At the r²SCAN+D3(BJ) level, a bismuth dopant on a tellurium site (Bi_{Te}) in a sheet of MoSeTe (substituted fraction x = 1/12) shows an electron affinity of 4.9 eV.
According to PBEsol, the (100) surface of Sr2CaAu2 (P4/mbm) (12.1 Å film) has a theoretical electronic band gap of 0.0 eV.
According to PBEsol, the (0001) facet of CaMg₃Cu₃ (P6₃/m) (6.3 Å thick film) has a near-Fermi-level density of states (DOS, window half-width ≈ 0.2 eV) of 0.518 states/eV per atom.
According to PBEsol+DMFT, FeN4 (P-1) has a theoretical electronic band gap of 0.0 eV.